{"compound": "tungsten disulfide", "space_group": "P6₃/mmc", "system": "2H polytype, in tension along [2-1-10], other stresses relaxed", "method": "r²SCAN+rVV10", "length of the most stretched W–S bond at 0% tensile strain [Å]": 2.406, "length of the most stretched W–S bond at 1% tensile strain [Å]": 2.412, "length of the most stretched W–S bond at 2.5% tensile strain [Å]": 2.420, "length of the most stretched W–S bond at 5% tensile strain [Å]": 2.434, "length of the most stretched W–S bond at 7.5% tensile strain [Å]": 2.450, "length of the most stretched W–S bond at 10% tensile strain [Å]": 2.465}